First-principles data

wurtzite GaN (P63mc), +1.2% uniaxial strain along [1-100] by PBEsol => elastic strain energy 1.427 meV/atom, uniaxial normal stress (compression negative) 3.468 GPa
BaHfAu₂Ga₂ (P-6m2) by PET-OMat-S (machine-learned potential) (remark: without LO-TO splitting) => highest optical phonon frequency at Γ 191 cm⁻¹
MgCd₅HfO₈ (Immm) by MACE-MPA-0 (machine-learned potential) => V/N 13.9 Å^3/atom
Ta₂MnFeRu₄ (I4/mmm) by PBEsol => bulk modulus K 246 GPa
Cu₃NbSe₃Te (R3m) by vdW-DF-C09 => V/N 22.6 Å^3/atom
ordered Ta₀.₅Nb₀.₅N (Pmm2) by HSE06 => electron effective mass 0.46 mₑ
BaPtF6 (R-3m) by AM05 => V/N 14.9 Å^3/atom
ZnSe (P63mc), on the lattice of ZnS by PBEsol => calculated E_gap 1.88 eV; vs lab value: unstrained ZnSe (cubic, F-43m): band gap 2.67 eV (300 K)
Ru2C (Pnnm) by OFR2 => V/N 11.3 Å^3/atom
MgInAlO₄ (Imma) by r2SCAN+D3(BJ) => lowest optical-branch frequency at the BZ center (negative for an imaginary mode) 109.2 cm⁻¹, average electronic part of the relative permittivity 3.316, long-wavelength index of refraction (isotropic average) 1.821
In₃Al₃P₅Sb (Cm) by PBEsol => bulk modulus K 70 GPa
HfZr₄MoN₆ (P3m1) by r2SCAN-L => V/N 11.7 Å^3/atom
Co8SnGe (C2/m) by rVV10 => electronic density of states near the Fermi level (within about 0.2 eV) 1.012 states/eV per atom, electron spin polarization in an energy window around E_F -37.78 %, maximum spin magnetic moment on a single atom 1.370 Bohr magnetons
SrCaLa₄In₂N₂ (I4/mmm) by HSE06 (remark: doubtful: the cell and its end members may not have kept one structure) => mixing energy relative to SrLa₂InN and CaLa₂InN in the P4/mmm structure 2.184 meV/atom
LiAgCu (Imm2) by SOGGA => V/N 13.7 Å^3/atom
Y₂Ag₂Ga (Cmmm) by PBEsol => lowest optical-branch frequency at the BZ center (negative for an imaginary mode) 61.23 cm⁻¹
Ba₂TaSnO₆ (Fm-3m) by PBEsol => lowest optical-branch frequency at the BZ center (negative for an imaginary mode) -109.1 cm⁻¹
CuIrSiS₄ (Imma) by PBEsol => V/N 16.3 Å^3/atom
TiAu2Al (Fm-3m) by r²SCAN (remark: doubtful: the average over energy may be far from the value at the Fermi level itself, and can even change the other way) => electronic density of states near the Fermi level (within about 0.2 eV) 0.481 states/eV per atom
Al4NP2As (Pmm2), -0.5% uniaxial strain along [001] by r²SCAN (remark: doubtful) => average electronic part of the relative permittivity 7.681, long-wavelength index of refraction (isotropic average) 2.771
MgCd3Hg2Te6 (P3m1), +3.6% uniaxial strain along [1-100] by r²SCAN => elastic strain energy 5.416 meV/atom, uniaxial normal stress (compression negative) 1.405 GPa
Zr₂TiS₃H₃Cl₃ (Cm) by optPBE-vdW => heat of formation -1.38 eV per atom
MgZrCu (P4/nmm) by r2SCAN+SOC => electronic density of states near the Fermi level (within about 0.2 eV) 0.385 states/eV per atom
cubic BAs (F-43m), at 6 GPa by AM05 => static ε_r 9.8